DFT results

| Compound | System | Theory | Remark | EB(Ir 4f7/2) (EF = 0, calibrated to one experimental line) [eV] | Ir 4f7/2 binding energy shift relative to the substrate peak [eV] | Initial-state contribution to the Ir 4f7/2 core-level shift relative to the substrate peak [eV] | Relaxation contribution to the Ir 4f7/2 chemical shift with respect to the substrate peak [eV] |
|---|---|---|---|---|---|---|---|
| Ir(111), with a quarter layer of O in fcc hollows (2×2) | surface Ir atom (bonded to O and 9 Ir, and to Si of the adsorbate; 1.1 Å below the adsorbate-free surface's top heavy atom; one of 2 alike) beside reacted trisilylamine (split into H4NSi3 (on Ir and O) and 5 × H (on Ir)), coverage 0.98 per nm² | r2SCAN ΔSCF on r2SCAN+rVV10 geometries | its lab check passed, but had no case like this; other products may be lower | 60.74 | -0.07 | -0.23 | 0.16 |